Simulation summary

[RPBE] a regular Si-O bond near the interface of HfO2 on Si(001), 0.4 Å into the Si from interface 1, the upper (001) face of Si against HfO2, total charge 0, reaction: among the atoms of Si-O + HF, a step that breaks Si-O, Hf-O, O-Hf, O-H, Hf-F, Hf-O, O-Hf, Hf-O and Hf-F and forms Si-F, O-H, O-Hf, O-Hf, Hf-O, Hf-O and O-Hf (remark: one path at one site in one model; a more direct path may be much lower; may include a change elsewhere in the stack; not checked against measurements): energy at the top of the minimum-energy path relative to the unreacted neutral site and isolated HF = 2.26 eV
[RPBE] intact Si–O bond near the interface between HfSiO₄ and Si(001), 0.1 Å into the Si from interface 1, the upper (001) face of Si against HfSiO4, total charge 0, reaction: Si-O + HF → Si-F + H-O (remark: one path at one site in one model; no saddle lies above both ends; not checked against measurements): energy at the top of the minimum-energy path relative to the unreacted neutral site and isolated HF = 1.87 eV
[r2SCAN] oxygen monovacancy in the near-interface region of HfO₂/SiO₂ on (001) Si₀.₅Ge₀.₅ under Si-matched in-plane strain, 0.3 Å into the Si0.5Ge0.5 from interface 1, the upper (001) face of Si0.5Ge0.5 against SiO2, total charge 0, reaction: Si-Si + HF → Si-F + H-Si (remark: one path at one site in one model; an end point may not be fully relaxed; more than one step, with one saddle converged; not checked against measurements): energy at the top of the minimum-energy path relative to the unreacted neutral site and isolated HF = 1.28 eV
[RPBE] O vacancy close to the SiO₂/Si₀.₂₅Ge₀.₇₅(001) interface, with unstrained Si₀.₂₅Ge₀.₇₅, 0.1 Å into the Si0.25Ge0.75 from interface 1, total charge 0, reaction: Si-Si + HF → Si-F + H-Si (remark: one path at one site in one model; an end point may not be fully relaxed; not checked against measurements): energy at the top of the minimum-energy path relative to the unreacted neutral site and isolated HF = 1.98 eV
[HSE06] vacant O site near the interface of SiO₂ on the (001) surface of Si₀.₅Ge₀.₅ strained to Si, 5.7 Å into the amorphous SiO2 from interface 1, total charge 0, reaction: Si-Si + HF → Si-F + H-Si (remark: one path at one site in one model; not checked against measurements): energy at the top of the minimum-energy path relative to the unreacted neutral site and isolated HF = 1.48 eV, FS energy referenced to the separated reactants, neutral site and gas-phase HF = -2.38 eV
[HSE06] a regular As-As bond near the interface of Al2O3 on As-terminated GaAs(001), 1.0 Å into the GaAs from interface 1, the upper As-terminated (001) face of GaAs against Al2O3, total charge 0, reaction: among the atoms of As-As + HF, a step that breaks As-H and forms As-H (remark: one path at one site in one model; a more direct path may be much lower; not checked against measurements): energy at the top of the minimum-energy path relative to the unreacted neutral site and isolated HF = -0.17 eV
[r²SCAN+rVV10] regular As-As bond near the Al₂O₃/As-terminated In₀.₅Ga₀.₅As(001) interface, 1.2 Å into the In0.5Ga0.5As from interface 2, the lower As-terminated (001) face of In0.5Ga0.5As against Al2O3, total charge 0, reaction: among the atoms of As-As + HF, a step that breaks As-H, As-As and Al-F and forms As-As, As-H, Al-O, Al-F, O-Al and Al-F (remark: one path at one site in one model; a more direct path may be much lower; not checked against measurements): energy at the top of the minimum-energy path relative to the unreacted neutral site and isolated HF = 0.09 eV
[HISS] O-vacancy defect near the interface of an amorphous HfO₂ film on amorphous SiO₂ (model #2), 1.2 Å into the amorphous SiO2 from interface 1, total charge 0, reaction: Si-Si + HF → Si-F + H-Si (remark: one path at one site in one model; an end point may not be fully relaxed; may include a change elsewhere in the stack; not checked against measurements): energy at the top of the minimum-energy path relative to the unreacted neutral site and isolated HF = 1.54 eV
[r²SCAN+rVV10] regular Hf-O bond near the interface of amorphous HfO₂ on monolayer MoS₂, 2.1 Å into the amorphous HfO2 from interface 1, total charge 0, reaction: Hf-O + HF → Hf-F + H-O (remark: one path at one site in one model; a doubtful saddle; no saddle lies above both ends; not checked against measurements): energy at the top of the minimum-energy path relative to the unreacted neutral site and isolated HF = 0.12 eV